Computed values

1. L12 Al3Sc(111) / one sheet of h-BN / L12 Al3Sc(111) junction, listed from the bottom up, matched at 3:16:3 surface cells, each crystal's close-packed rows turned from the last one's by 30° then 30°, the two leads aligned, taking the sheet's zigzag rows: r2SCAN+rVV10 (remark: an idealized interface) interlayer spacing (between the lower Al3Sc and the h-BN) 3.66 Å, shortest Al-B distance (between the lower Al3Sc and the h-BN) 3.65 Å, shortest Al-N distance (between the lower Al3Sc and the h-BN) 3.67 Å, shortest Sc-B distance (between the lower Al3Sc and the h-BN) 3.79 Å, shortest Sc-N distance (between the lower Al3Sc and the h-BN) 3.68 Å